Simulation summary

Calculations on ScMn2Al5 (I4/mmm, tetragonal) (biaxial ε∥ = +1.6%, (001) plane) with PBEsol yield an average volume per atom of 15.2 Å³ per atom.